Simulation summary

1. a-Si3N4 with 4.3 NH2/nm² and 4.3 NH/nm², reaction [C4H7O2]* + MoCl5 → Cl* + [C4H7O2]MoCl4 at a full inhibitor layer of butanoic acid (bound by nPrCOOH + NH2* → C4H7O2* + NH3; 4.3 per nm²), at a gas pressure of 10 Pa, in a 1.16 nm² simulation cell: transition-state theory on optB88-vdW//r2SCAN+rVV10 (remark: not checked against measurements; a structure isn't fully relaxed; from a constrained structure, not a true saddle; its edge-sharing tetrahedra may be unusually reactive; its electronic state is in doubt; one patch of a glass that a learned potential made; other bonds change too; the slab has a lower form; with estimated vibrations) log10 of the first-order rate constant for reaction of the adsorbed species, in s⁻¹, at 400 °C -22.1
2. NH adsorbed on Al-terminated γ-TiAl(110): RPBE//rev-vdW-DF2 (remark: the same calculation in rev-vdW-DF2 missed its lab check) formation energy ΔEf with respect to gaseous NH3 and H2 -0.51 eV
3. methylated amorphous SiO2 (a model of SiOCH), with 2.8 Si-CH3 and 1.4 OH per nm², carrying the product of C-H* + RuO4 → C-(RuO4·H)*, H2 adsorbed, in-plane cell area 1.45 nm²: optB88-vdW//r2SCAN+rVV10 (remark: not checked against measurements; one patch of a glass that a learned potential made; the slab may have a lower form) molecular adsorption energy, E(surface + molecule) − E(surface) − E(molecule) -0.08 eV
4. conversion of the adsorbed aluminum complex Al(acac)(CH3)2 to Al(CH3)2* and acac* on CoAl(110) terminated by a plane of aluminum and cobalt atoms, acac: acetylacetonate: r2SCAN+rVV10//rev-vdW-DF2 (remark: this method puts whole depositions too far uphill; the slab's lower magnetic state isn't used) ΔE_rxn (species adsorbed separately) 0.85 eV
5. free-standing (0001) film of 5 cation layers cut from layered hexagonal (P63/mmc) GaN, Miller indices referred to a 3.3 × 3.3 × 4.7 Å cell, clean surface: HSE06 on r2SCAN+rVV10 geometries (remark: not checked against measurements; the k-mesh can miss a band edge) energy from the valence band maximum to the vacuum level (average of both surfaces) 5.69 eV, EA (average of both surfaces) 2.76 eV, calculated Eg (counting any surface states) 2.93 eV
6. alpha-Al2O3 (space group R-3c), Pd on Al's site, net spin 2 μB at charge -1 and 1 μB at charge -2: HISS (remark: the carrier changes its orbital on the way; from an extrapolated curve; such barriers missed their lab check, and real ones can be far lower) classical e⁻ capture barrier (CCD curve crossing, q_initial = -1) 0.39 eV
7. loss of one Si atom from adsorbed SiSiSi to the Rh(211) surface, leaving Si2* and Si*: r2SCAN+rVV10//rev-vdW-DF2 (remark: not checked against measurements; an adsorbate's atoms are at most weakly bonded to each other; the slab's lower magnetic state isn't used) ΔE_rxn (species adsorbed separately) -0.28 eV
8. Ir(PF3)4 + H⁺ dissociation channel of isolated IrH(PF3)4⁺: ωB97M-V//ωB97X-D3(BJ) (remark: not checked against measurements) ΔE_diss(0 K) 8.84 eV
9. reaction Ru(acac)2(CO)2(g) + 1/2 Si2H6(g) → RuSi(s) + 2 CH3CHO(g) + 2 C2H4(g) + 4 CO(g) + 1/2 H2(g), acac: acetylacetonate: ωB97M-V with measured sublimation enthalpies and rev-vdW-DF2's formation energy of the solid (remark: this method missed its lab check) ΔHr at 298 K 2.70 eV
10. diamond cubic Si (space group No. 227), Si_i–Ge_Si complex, charge state 0, Cs symmetry: PBEsol at r2SCAN's lattice minimum Si–Si distance at the defect (64-site cell, 1 k-point) 2.319 angstrom
11. gas-phase dissociation BH(NHMe)2⁺ → B(NHMe)2⁺ + H: ωB97M-V//ωB97X-D3(BJ) (remark: not checked against measurements) ΔE_diss(0 K) 1.60 eV
12. CH3CH2CH2C(ads) on Co(0001): r2SCAN+rVV10//rev-vdW-DF2 (remark: the same calculation in rev-vdW-DF2 missed its lab check) formation energy ΔEf with respect to gaseous CH4 and H2 3.09 eV
13. isolated system of one neutral calcium atom and one neutral molybdenum atom, lowest-energy state found, separate α and β spatial orbitals: scalar-relativistic r2SCAN 2M_S at R = 2.6 Å 6, 2M_S at R = 2.8 Å 6
14. TiSi2 (space group No. 70), gallium diffusion via vacancies, occupying the Si lattice site, associated with a missing Si atom, lattice constants in the order c > b > a: DFT (r2SCAN) QB(Ga, TS) from Bader charge analysis -0.43 e, m_Ga at the TS 0.0 μB, saddle-point relaxation volume 6.4 Å3, shortest Ga–Si separation in the transition-state geometry 2.53 angstrom, shortest Ga–Ti separation in the transition-state geometry 2.56 angstrom
15. amorphous In-Ga-Zn-O (In:Ga:Zn = 1:3:6), Zn atom (bonded to 4 O; 2.98 Å from the defect) at an O vacancy (charge +2; the missing O was bonded to 1 In and 2 Zn; nearest metals In at 2.1 Å, Zn at 2.3 Å, Zn at 3.0 Å, Ga at 3.3 Å and Zn at 3.4 Å): LAK on r2SCAN geometries (remark: such values missed their lab check; a learned potential made the glass) ⁶⁷Zn quadrupolar coupling constant C_Q 15.8 MHz
16. YTe3 (space group No. 63), r2SCAN-optimized geometry with lattice parameters a < c < b: r2SCAN with spin–orbit coupling (remark: without dispersion, so weakly bound layers or chains may lie too far apart) Fermi velocity averaged over the Fermi surface 14.6 ×10⁵ m/s
17. substitution of C4H4NO2⁻ for H2O in aqueous [In(H2O)6]³⁺ to form [In(C4H4NO2)(H2O)5]²⁺, ligand, in any protonation state: succinimidate: ωB97M-V/SMD//B3LYP-D4 with 12 explicit outer waters plus a DLPNO-CCSD(T) correction found without them (remark: the same calculation in ωB97M-V/SMD missed its lab check; the method's mean absolute error on like measurements is 2.3 log units; a structure keeps a stray imaginary mode) base-10 logarithm of the binding constant K at 25 °C 9.3
18. sinoite (Si2N2O), Al_Si, charge +1, spin 1, about C1 symmetry, nucleus: O with 2 Si at 1.60 to 1.64 Å, 2.65 Å from the atom with the most spin, mean of 2 alike: r2SCAN on HSE06 geometries (remark: in a test radical the isotropic part was over 25% off the all-electron value) isotropic hyperfine parameter a for ¹⁷O -5.50 MHz, ¹⁷O anisotropic HFCC A_aniso (A∥ = A_iso + 2A_aniso) -2.85 MHz
19. monoclinic ZrO2 (space group No. 14), Si_Zr–C_O complex, charge -2, on the O site with 4 Zr at 2.15 to 2.27 Å, atom: C with 1 Si at 1.81 Å and 3 Zr at 2.24 to 2.25 Å, part of the defect: r2SCAN ΔSCF (remark: such values missed their lab check; less sure, as charge may have moved towards the hole) C 1s BE shift referenced to the C_i defect with charge +4 -11.50 eV, core-hole screening contribution to the C 1s binding-energy shift with respect to the carbon interstitial with charge +4 -1.51 eV
20. gaseous TiFCl2, name: dichlorofluorotitanium: PBE0-D3(BJ)//ωB97X-D3(BJ) (remark: not checked against measurements) adiabatic ionization energy 9.12 eV, EA_vert 1.42 eV, EA (adiabatic) 1.75 eV, anion vertical electron detachment energy (VEDE) 2.22 eV
21. the gas-phase reaction ScCl3(NMe3) → ScCl3 + NMe3: ωB97M-V//PBE0-D3(BJ) (remark: not checked against measurements) bond dissociation enthalpy (BDE) at 298 K 177.0 kJ/mol, Gibbs free energy of reaction at 298 K and 1 bar 128 kJ/mol, Gibbs free energy of reaction at 500 K and 1 bar 93 kJ/mol, Gibbs free energy of reaction at 700 K and 1 bar 59 kJ/mol
22. Cl⁻ + SnF3⁺ ion-pair channel of gas-phase SnF3Cl under electron impact: r2SCAN-D4//ωB97X-D3(BJ) (remark: not checked against measurements) thermodynamic threshold (T = 0 K) 10.12 eV
23. gaseous TiCp2Me, name: bis(cyclopentadienyl)(methyl)titanium: ωB97M-V//ωB97X-D3(BJ) titanium 3d content of the orbital containing the added electron in the relaxed negative ion 80 %, carbon 2p content of the orbital containing the added electron in the relaxed negative ion 15 %, excess-electron orbital RMS radius (optimised anion) 1.5 angstrom
24. adsorbed Cl2 on bare Al(111), coverage 0.91 per nm², reacted: split into 2 × Cl (on Al), 1 Cl-Cl bond opened: vdW-DF2 shortest bond length between an Cl atom of the adsorbate and an Al atom of the surface 2.19 angstrom
25. cyclo[CCCH2CH2CHCHCHCH2] adsorbed on Al/Ir-terminated IrAl(110): optB88-vdW//rev-vdW-DF2 (remark: the same calculation in rev-vdW-DF2 missed its lab check) formation energy ΔEf with respect to gaseous CH4 and H2 7.45 eV
26. gaseous AlCl2(OiPr), name: dichloro(isopropoxo)aluminium: B2GP-PLYP-D3(BJ)//ωB97X-D3(BJ) (remark: not checked against measurements) vertical ionisation energy (VIE) 10.86 eV, adiabatic ionization energy 9.87 eV, EA (adiabatic) 0.89 eV, anion vertical electron detachment energy (VEDE) 2.32 eV
27. BaAl2 (space group No. 227), crystal structure from r2SCAN: hybrid DFT (HSE06) G/A (ballistic) across (001) 0.497 ×10¹⁵ S/m², G/A (ballistic) across (110) 0.504 ×10¹⁵ S/m², G/A (ballistic) across (111) 0.505 ×10¹⁵ S/m²
28. missing oxygen atom in amorphous In-Ga-Zn oxide with In, Ga and Zn in the atomic ratio 1:1:4: HSE06 (relaxed in HSE06) + transition-state theory with r2SCAN prefactors (remark: a learned potential made the glass; not checked against measurements) sample-to-sample standard deviation of the diffusion activation energy, charge +2, 100–400 °C 0.14 eV
29. Ru(C2H5)(CO)2* dissociation into Ru(CO)2* and C2H5* on Ru(0001): r2SCAN+rVV10//rev-vdW-DF2 (remark: the same calculation in rev-vdW-DF2 missed its lab check) energy barrier for the surface reaction from the adsorbed initial state 0.96 eV
30. Ta(HBr)(NH2) on N-terminated ε-TaN(10-11): RPBE//rev-vdW-DF2 (remark: the same calculation in rev-vdW-DF2 missed its lab check) formation energy relative to Ta(s), HBr(g), NH3(g) and H2(g) -0.33 eV
31. amorphous InGaZnO4 (cooled at 3 K/ps), O atom (bonded to 1 Ga and 3 Zn; 3.09 Å from the defect) at an O vacancy holding one H (charge +1; as H on metal; the missing O was bonded to 2 In, 1 Ga and 1 Zn; nearest metals Ga at 1.6 Å, Zn at 2.0 Å, In at 2.2 Å, In at 2.6 Å and Zn at 3.3 Å): DFT (r2SCAN) (remark: not checked against measurements; a learned potential made the glass; without the cell's charged background, about 0.2 eV higher per unit of positive charge; with the core hole its sign may differ) initial-state ΔBE(O 1s) vs. the O mean in the defect-free film 0.35 eV, change in the atom's initial-state O 1s binding energy on introducing the defect 0.16 eV
32. Sr and Ge co-doped wurtzite AlN (4.17% and 4.17% of cation sites, respectively), fully relaxed, single Al44Sr2Ge2N48 SQS, single domain: hybrid DFT (HSE06) (remark: not checked against measurements) elastic tensor component C11 369 GPa, elastic tensor component C12 135 GPa, elastic tensor component C13 109 GPa, elastic tensor component C33 355 GPa, elastic tensor component C44 110 GPa